DFT results

Pr2Ni2O7 (space group Fd-3m) / r2SCAN meta-GGA (remark: 4f moments left out) / total magnetic moment per atom: 0.0 μ_B/atom
Ca₂TaNbO₄F₂ (space group Pbcm, #57) / r2SCAN meta-GGA / total magnetic moment per atom: 0.0 μ_B/atom
HgScTe (mercury scandium telluride) (space group P4/nmm, #129) / r2SCAN meta-GGA / total magnetic moment per atom: 0.0 μ_B/atom
RbNaAl2Te4 (space group P4/mcc) / r2SCAN+rVV10 / total magnetic moment per atom: 0.0 μ_B/atom
HgB4N4 (space group P-6m2) / r2SCAN meta-GGA / total magnetic moment per atom: 0.0 μ_B/atom
VRuRh₅Ir intermetallic (space group Immm, #71) / r2SCAN meta-GGA / total magnetic moment per atom: 0.1 μ_B/atom
BeCdSi₂P₄ (space group I-4, #82) / HSE06 hybrid DFT / total magnetic moment per atom: 0.0 μ_B/atom
NiO₂ (nickel oxide) (space group Pnma, #62) / r2SCAN+U+rVV10 / total magnetic moment per atom: 0.0 μ_B/atom
ThN₂ (thorium nitride) (space group Pa-3, #205) / r2SCAN meta-GGA / total magnetic moment per atom: 0.0 μ_B/atom
CaSn₂As₂ (calcium tin arsenide) (space group R-3m, #166) / r2SCAN meta-GGA / total magnetic moment per atom: 0.0 μ_B/atom
Li₄Pd₃As (lithium palladium arsenide) (space group I4/mmm, #139) / r2SCAN meta-GGA / total magnetic moment per atom: 0.0 μ_B/atom
ScTiRuRh (space group P4mm) / r2SCAN meta-GGA / total magnetic moment per atom: 0.0 μ_B/atom
Pb₂MgMoO₆ (lead magnesium molybdenum oxide) (space group Fm-3m, #225) / r2SCAN+U / total magnetic moment per atom: 0.0 μ_B/atom
Zr2BeBN (space group R3m) / DFT (PBEsol) / total magnetic moment per atom: 0.0 μ_B/atom
YCrB4-type HoAlB₄ / r2SCAN meta-GGA (remark: 4f moments left out) / total magnetic moment per atom: 0.0 μ_B/atom
CaBi2Mg2Si3O12 (space group I41/acd) / HSE06 hybrid DFT / total magnetic moment per atom: 0.0 μ_B/atom